DFT results

When FeB (space group Cmcm) (+6.75% shear strain between [100] and [001]) is calculated with DFT (LDA), the net spin moment is 0.68 μB/atom. In experiments on unstrained FeB (Pnma), the saturation moment per atom is 0.56 μB (extrapolated to 0 K). We ran LDA+U on La2GaFeO6 (space group R-3, #148) (remark: not the ground state) and found that its net spin moment is 0.50 μB/atom. We ran DFT (PBEsol) on MnCuZn6 (space group P4/mmm, #123) (remark: doubtful: it relaxed to a cell whose proportions differ from the given one's by over 8%) and found that its net spin moment is 0.36 μB/atom. We ran DFT (r2SCAN) on Sr2RuZnO6 (space group C2/m, #12) and found that its net spin moment is 0.20 μB/atom. We ran HSE06+D3(BJ) on orthorhombic CuGeO3 (-1% biaxial strain in the (001) plane) (remark: not the ground state) and found that its net spin moment is 0.20 μB/atom. When MnCo3Ga4 (space group P4/mmm, #123) is calculated with hybrid DFT (HSE06), the net spin moment is 0.88 μB/atom. When V2CrMoPt8 (space group Fmmm) is calculated with DFT (LDA) (remark: not the ground state), the net spin moment is 0.09 μB/atom. When Mn2RhGe (space group P4/mmm, #123) is calculated with r²SCAN+rVV10, the net spin moment is 1.88 μB/atom. We ran DFT (LDA) on ZrNbMn2 (space group P4/mmm) and found that its net spin moment is 0.00 μB/atom. When Rh3NiGa2 (space group P-3m1, #164) (+0.75% shear strain between [0001] and [11-20]) is calculated with DFT (PBEsol) (remark: doubtful: two programs disagree under PBEsol), the net spin moment is 0.15 μB/atom. We ran r²SCAN+rVV10 on HfFePt2 (space group P4/mmm, #123) and found that its net spin moment is 0.53 μB/atom. We ran PBE0 on GdAsO4 (space group I41/amd, #141) (+2.25% shear strain between [110] and [001]) and found that its net spin moment is 1.17 μB/atom. We ran hybrid DFT (HSE06) on CePtIn3 (space group I4mm) and found that its net spin moment is 0.21 μB/atom. We ran optB88-vdW+U on NiGa2S4 (space group C2/m) (-3% uniaxial strain along [010]) and found that its net spin moment is 0.00 μB/atom. We ran optB86b-vdW on Co4Al3Ge (space group P4/mmm, #123) (-1% biaxial strain in the (001) plane) and found that its net spin moment is 0.15 μB/atom. We ran DFT (r2SCAN) on NiY2SiO6 (space group R-3, #148) and found that its net spin moment is 0.20 μB/atom. We ran TPSS on Cu3Au-type MnNi3 (-1% uniaxial strain along [110]) and found that its net spin moment is 1.27 μB/atom. In the lab, unstrained Ni0.75Mn0.25 (Pm-3m) shows a saturation moment per atom of 1.02 μB (atomically ordered). We ran r²SCAN+rVV10 on La2FeAlO6 (space group I4/m) (-1.5% biaxial strain in the (001) plane) (remark: not the ground state) and found that its net spin moment is 0.50 μB/atom. When paramontroseite VO2 (+1.2% biaxial strain in the (010) plane) is calculated with DFT (r2SCAN), the net spin moment is 0.33 μB/atom. When Co3Rh (space group Pm-3m, #221) (on the lattice of Ir3Rh) is calculated with SCAN, the net spin moment is 1.75 μB/atom. We ran AM05 on TiAu2 (space group I4/mmm) (+1.2% biaxial strain in the (100) plane) and found that its net spin moment is 0.10 μB/atom. We ran hybrid DFT (HSE06) on FeAuF6 (space group R-3) (-1.6% biaxial strain in the (10-10) plane) and found that its net spin moment is 0.38 μB/atom. We ran DFT (LDA) on Ti6CoCuRh4 (space group I4/mmm, #139) (remark: doubtful) and found that its net spin moment is 0.06 μB/atom. When V4Fe3W (space group Im-3m) is calculated with DFT (PBEsol), the net spin moment is 0.19 μB/atom. We ran DFT (PBEsol) on Eu2SeTe (space group Pmmn) and found that its net spin moment is 3.48 μB/atom. We ran DFT (PBEsol) on TiP (space group P-6m2, #187) and found that its net spin moment is 0.35 μB/atom. We ran DFT (LDA) on CrIr3 (space group R-3m) and found that its net spin moment is 0.25 μB/atom. We ran r²SCAN+SOC on CoNi2Ga (space group P4/mmm, #123) and found that its net spin moment is 0.54 μB/atom. When MnAl (space group Pm-3m, #221) (+1% biaxial strain in the (111) plane) is calculated with hybrid DFT (HSE06), the net spin moment is 1.84 μB/atom. We ran DFT (PBEsol) on FeZn5 (space group R32) (remark: not the ground state) and found that its net spin moment is 0.23 μB/atom. We ran WC on RuAu5 (space group Cmmm, #65) and found that its net spin moment is 0.23 μB/atom. When Sc2CoIn (space group P4/mmm, #123) (-1.5% biaxial strain in the (100) plane, other dimensions held) is calculated with hybrid DFT (HSE06), the net spin moment is 0.29 μB/atom.